| crystal | case | functional | remark | result |
|---|---|---|---|---|
| a-InGaZnO$_4$ at a low density of 5.53 g/cm³ | In atom (bonded to 6 O at 2.12 to 2.22 Å), defect-free, quenched sample 6 | HSE06 on r²SCAN geometries | such values missed their lab check, which had only other elements; a learned potential made the glass | ¹¹⁵In NQCC (C_Q) 150 MHz |
| indium gallium oxide (amorphous, 3 In per 1 Ga) | In atom (bonded to 5 O; 2.72 Å from the defect) at interstitial H (charge -1; as a hydroxyl; nearest metals In at 2.5 Å, In at 2.7 Å, In at 2.7 Å, In at 2.7 Å and In at 2.8 Å) | r²SCAN | such values missed their lab check, which had only other elements; a learned potential made the glass; it may ionize in a larger cell; metals trap two of the electrons, and in HSE06 such forms are almost never as stable as charge +1 | ¹¹⁵In NQCC (C_Q) 277 MHz; EFG asymmetry parameter η 0.57 |
| amorphous In-Ga-Zn oxide (In:Ga:Zn = 1:1:2) | In atom (bonded to 4 O and 1 H; to 5 O without the defect; 2.30 Å from the defect) at an O vacancy holding one H (charge +1; as H on metal; the missing O was bonded to 2 In and 2 Zn; nearest metals Zn at 1.8 Å, In at 2.1 Å, In at 2.3 Å, Zn at 2.5 Å and In at 3.1 Å) | LAK on r²SCAN geometries | such values missed their lab check, which had only other elements; a learned potential made the glass | ¹¹⁵In NQCC (C_Q) -274 MHz |
| amorphous multicomponent oxide with In, Ga and Zn cations in a mole ratio of 10:1:1 | In atom (bonded to 5 O at 2.08 to 2.19 Å) (the lower in coupling of 2 such), defect-free, quenched sample 4 | LAK on r²SCAN geometries | such values missed their lab check, which had only other elements; a learned potential made the glass; the sign means little, as η is near 1 | ¹¹⁵In NQCC (C_Q) 188 MHz |
| In$_2$O$_3$ (amorphous) | In atom (bonded to 6 O; 3.85 Å from the defect) at an O vacancy holding two H (charge 0; as two H on metals; the missing O was bonded to 4 In; nearest metals In at 2.0 Å, In at 2.1 Å, In at 2.9 Å, In at 3.2 Å and In at 3.6 Å) | LAK on r²SCAN geometries | such values missed their lab check, which had only other elements; a learned potential made the glass; the structure isn't a minimum in HSE06; the sign means little, as η is near 1 | ¹¹⁵In NQCC (C_Q) -142 MHz |
| indium gallium oxide (amorphous, 1 In per 1 Ga) | In atom (bonded to 5 O; 2.87 Å from the defect) at interstitial H (charge -1; as H on metal; nearest metals Ga at 1.6 Å, Ga at 2.5 Å, Ga at 2.5 Å, In at 2.9 Å and Ga at 3.2 Å) | r²SCAN | such values missed their lab check, which had only other elements; a learned potential made the glass; usually not the lowest form at this charge | ¹¹⁵In NQCC (C_Q) -151 MHz; EFG asymmetry parameter η 0.82 |